Calculated properties

| compound | symmetry | case | functional | incompressibility [GPa] |
|---|---|---|---|---|
| Ni$_{4}$VHfSi$_{4}$ | Cmmm | - | MACE-MPA-0 (machine-learned potential) | 155 |
| AgAuSc | I4mm | - | LDA | 142 |
| Al$_{4}$NiCo$_{2}$ | R-3m | - | MACE-MPA-0 (machine-learned potential) | 152 |
| CeAgCd₂ | No. 221 | - | SevenNet-0 (machine-learned potential) | 55 |
| Ga$_{4}$FeSc$_{2}$Ge$_{2}$ | I4/mmm | - | r2SCAN | 98 |
| epsilon-InAu$_{3}$ | - | - | r2SCAN | 125 |
| Nb6Mo5Ti | Immm | - | PET-OMat-S (machine-learned potential) | 194 |
| ordered FeNi$_{6}$In$_{0.5}$Ga$_{0.5}$ | I4/mmm | - | PET-OMat-S (machine-learned potential) | 176 |
| Sr$_{2}$Ca$_{2}$SbBiSe | I4mm | - | PET-MAD-S 1.6 (machine-learned potential) | 38 |
| RhRbCs$_{2}$O$_{6}$ | Fm-3m | - | PET-OMat-S (machine-learned potential) | 28 |
| CdMg$_{2}$As$_{2}$O$_{8}$ | P-1 | - | PET-OMat-S (machine-learned potential) | 68 |
| Sc3TlO | Pm-3m | - | r2SCAN | 108 |
| GaCuPdBa | R3m | - | r2SCAN | 57 |
| Co5CuGa4 | P4/mmm | - | PET-OMat-S (machine-learned potential) | 172 |
| PtCo$_{2}$Hf$_{2}$ | P4/mbm | - | PBEsol | 195 |
| Pb$_{3}$Rh$_{4}$HfLa$_{2}$ | P-4m2 | - | PET-MAD-S 1.6 (machine-learned potential) | 109 |
| tetragonal Nb₂Ir₂GaBi | I4̄2d | in the unit cell of Nb₂Co₂GaBi | HSE06 | 346 |
| TaNi6Si | P4/mmm | - | PET-OMat-S (machine-learned potential) | 219 |
| MoAsP | P2/c | - | PET-MAD-S 1.6 (machine-learned potential) | 136 |
| InSrBa$_{2}$O | P4/mmm | - | r2SCAN | 36 |
| Sn2Cd2SeTe3 | C2/m | - | PET-MAD-S 1.6 (machine-learned potential) | 45 |
| Sc$_{3}$GaN$_{3}$As | P3m1 | - | PET-MAD-S 1.6 (machine-learned potential) | 109 |
| Lu$_{4}$P$_{3}$Bi | Pm-3m | - | MACE-MPA-0 (machine-learned potential) | 84 |
| CuZr$_{6}$P$_{2}$ | P-62m | - | PET-MAD-S 1.6 (machine-learned potential) | 125 |